DFT results

* LuIn2Ga intermetallic in P4/mmm, -0.8% [100] uniaxial strain: PBEsol (remark: doubtful) elastic strain energy 0.314 meV per atom
* Hf3Se5S, freestanding sheet: PBE conduction-band effective mass 0.35 m_e
* scandium titanium oxide Sc2Ti2O7 in C2/m: GLLB-SC (remark: doubtful) conduction-band effective mass 4.76 m_e
* ordered BaSe0.75S0.25 in Pm-3m: GW (G0W0@PBE) computed smallest direct gap 3.180 eV
* Ba2SbTaO6 in P4/mmm: r2SCAN average DOS within approximately ±0.2 eV of the Fermi level 0.109 states/eV per atom
* niobium iron cobalt silicide NbFeCoSi in F-43m, +3% [110] uniaxial strain: PBE magnetic moment per atom 0.49 μB/atom
* magnesium scandium bismuth oxide Mg2ScBiO6 in P4/mmm: PBE (remark: doubtful) average DOS within approximately ±0.2 eV of the Fermi level 0.026 states/eV per atom
* titanium niobium vanadium nitride TiNbV2N4 in P3m1, biaxial ε_∥ = -4.5%, (0001) plane: PBE average DOS within approximately ±0.2 eV of the Fermi level 0.613 states/eV per atom, elastic strain energy 72.43 meV per atom, average in-plane stress (σ_xx + σ_yy)/2 (tensile > 0) -8.049 GPa
* CdMg2ZnS3Se in Cm, biaxial ε_∥ = -2.4%, (001) plane: PBEsol computed bandgap 2.01 eV
* ordered Ga0.5Al0.5P in P3m1: optB88-vdW conduction-band effective mass 0.35 m_e
* Bi2Sb4SeTe8 in Cm: r2SCAN+D3(BJ) computed bandgap 0.47 eV
* tantalum niobium nitride TaNb5N6 in R32, under 6 GPa: PBE a 5.091 Å, length of lattice vector c 17.21 Å, calculated density 9.408 g/cm³, mean nearest-neighbor separation 2.215 Å, distance from niobium to the closest atom in its first coordination shell 2.218 Å, d_max from Nb to its first coordination shell 2.228 Å
* hafnium molybdenum nitride HfMoN2 in P-6m2, -4.5% (0001) biaxial strain, out-of-plane dimension fixed: PET-OMAD-S (machine-learned potential) (remark: without LO-TO splitting) maximum zone-center phonon frequency (no LO-TO splitting) 721 cm^-1
* Sc5Al3N8 in Pm: PET-OMat-S (machine-learned potential) B_0 207 GPa
* Fe2Co2PtNi3 in Pmm2, -0.8% uniaxial strain along [100]: PBE average volume per atom 11.8 Å3/atom
* K2AgVTe4 in Fddd: PBE average volume per atom 35.9 Å3/atom
* Ga2SbPAs2 in I-4m2: PET-OMat-S (machine-learned potential) formation enthalpy -0.03 eV atom⁻¹
* Ge2SSe in P4/mmm: PBEsol B_0 69 GPa
* tetragonal hafnium oxide: PBEsol (remark: doubtful) static dielectric constant 61.4 [experiment: HfO2 (phase not stated): static permittivity 25 (bulk value)]
* lithium silver oxide LiAg7O4 in C2/m, biaxial ε_∥ = +3%, (100) plane: SevenNet-l3i5+D3(BJ) (machine-learned potential) (remark: doubtful: it relaxed to a cell whose proportions differ from the given one's by over 8%) elastic strain energy 3.243 meV per atom, average in-plane stress (σ_xx + σ_yy)/2 (tensile > 0) 1.235 GPa
* silver antimonide AgSb3 in Pm-3m: LDA average DOS within approximately ±0.2 eV of the Fermi level 0.625 states/eV per atom
* ordered Mo0.75W0.25S2 in Pmm2, biaxial ε_∥ = +1.6%, (010) plane: GFN1-xTB (tight binding) (remark: doubtful: it relaxed to a cell whose proportions differ from the given one's by over 8%) hole effective mass (harmonic mean over directions) 0.881 m_e, elastic strain energy 5.471 meV per atom, average in-plane stress (σ_xx + σ_yy)/2 (tensile > 0) 3.045 GPa
* Mn3Co4Ni intermetallic in Amm2: SevenNet-l3i5 (machine-learned potential) VRH shear modulus G 107.0 GPa, VRH-averaged elastic modulus E 271.4 GPa
* Ca2TiSnO6 in P4/mmm: PBE minimum optical phonon frequency ω_min at the Γ point (imaginary modes negative) -165.5 cm^-1